Computed values

At the r²SCAN level, the (210) face of Si [Fd-3m] (18.2 Å slab, with a stepped cut in a cell of 6.66 × 10.18 Å at 103°, for the Si atom 0.85 Å below the outermost atom) shows a Bader effective charge Q of -0.12 e and a nearest-neighbour Si-Si distance of 2.34 Å.